formula, space group, functional, k_film(365 nm), optical constant n of the film at a wavelength of 365 nm
rhombohedral W3N2, No. 166, "r²SCAN, with independent particles", 2.03, 3.17
cubic Y3MgN, No. 221, "r²SCAN, with independent particles", 2.43, 1.98
trigonal CaBe2As2, No. 164, "r²SCAN with the gap of HSE06, with independent particles", 1.01, 3.72
ternary skutterudite Ge3Ir2Se3, No. 148, "r²SCAN with the gap of HSE06, with independent particles", 1.71, 4.62
Ta2MoCN2, Amm2, "r²SCAN, with independent particles", 2.11, 3.98
B2 ScRu, No. 221, "r²SCAN, with independent particles", 2.17, 3.66
Ti3TaRe4, Im-3m, "r²SCAN, with independent particles", 2.64, 4.14
monoclinic Ga8Bi3Sb5, No. 6, "r²SCAN+rVV10, with independent particles", 3.24, 3.21
tetragonal Dy2YPbB, No. 123, "r²SCAN, with independent particles", 3.25, 3.23
monoclinic NbAs2, No. 12, "r²SCAN, with independent particles", 2.68, 3.88
Zr6In2N, Fm-3m, "r²SCAN, with independent particles", 2.58, 2.02
MgNiTe, F-43m, "r²SCAN, with independent particles", 1.92, 2.95
tetragonal Ru3Pt3Ga10, No. 118, "r²SCAN, with independent particles", 2.69, 3.43
cubic Bi2Co3O9, No. 197, "r²SCAN with the gap of HSE06, with independent particles", 0.69, 2.69
cubic Sc2Ti2O7, No. 227, "r²SCAN with the gap of HSE06, with independent particles", 0.00, 2.52
monoclinic Pb2FeMoO6, No. 12, "r²SCAN+U with the gap of HSE06, with independent particles", 0.66, 3.35
rhombohedral ZnMn3O7, No. 148, "r²SCAN with the gap of HSE06, with independent particles", 0.02, 2.85
orthorhombic MnB4, No. 71, "r²SCAN, with independent particles", 2.24, 3.84
orthorhombic CuPd3O4, No. 58, "r²SCAN+U with the gap of HSE06, with independent particles", 1.27, 3.28
half-Heusler ScAuSn, No. 216, "r²SCAN with the gap of HSE06, with independent particles", 2.61, 3.00
Ba3Sb2As2, Fdd2, "r²SCAN with the gap of HSE06, with independent particles", 1.43, 2.95
tetragonal PrMo2Si2C, No. 123, "r²SCAN, with independent particles", 2.76, 2.73
Zn3Ru8Te19, Cmc21, "r²SCAN+rVV10 with the gap of HSE06, with independent particles", 2.29, 4.17
Ti4C2ON, R-3m, "r²SCAN, with independent particles", 1.79, 2.83
trigonal Rh2WO6, No. 150, "r²SCAN+U with the gap of HSE06, with independent particles", 1.29, 3.45
rhombohedral Mo2Os2N, No. 166, "r²SCAN, with independent particles", 4.29, 4.22
monoclinic Te3Se, No. 12, "r²SCAN+rVV10, with independent particles", 3.08, 0.29
orthorhombic Hf2IrPtSnBi, No. 25, "r²SCAN with the gap of HSE06, with independent particles", 2.68, 4.31
MgTa2S4, Pnnm, "r²SCAN with the gap of HSE06, with independent particles", 1.56, 2.73
PrCr2Si2C, P4/mmm, "r²SCAN, with independent particles", 2.28, 2.89
rhombohedral Sr2LaN2, No. 166, "r²SCAN, with independent particles", 1.12, 2.08
tetragonal Mg5Ag2Sb4, No. 111, "r²SCAN with the gap of HSE06, with independent particles", 2.42, 4.52